Simulation summary

According to DFT-r2SCAN, Ti6Hg2O3 [P-3m1, No. 164] has a modulus of rigidity (G) of 71 GPa and a Young modulus of 185 GPa.

According to DFT-r2SCAN, TlBO2 [P-1, No. 2] has a K0 of 16 GPa.

At the DFT-r2SCAN level, a NiCo3Sn6Te6(001) slab [P1, No. 1] shows a surface energy of 0.55 J/m^2.

At the DFT-HSE06 level, MgZn2Ge6As8 [P4332, No. 212] shows a calculated minimum vertical gap between the valence and conduction bands of 1.83 eV and a calculated electronic band gap Eg with SOC included of 1.72 eV.

According to DFT-HSE06, TiV2O4 [Fd-3m, No. 227] has a magnetic moment per atom of 0.00 Bohr magnetons per atom.

According to DFT-HSE06, CaCu2O2 [I41/amd, No. 141] has a calculated band gap of 2.75 eV.

According to DFT-r2SCAN, Hf2GeSi3 [Amm2] has an E_form of -0.53 eV per atom.

At the DFT-r2SCAN level, the (010) surface of TlSbO4 [P2/c] shows a surface energy of 0.62 J/m^2.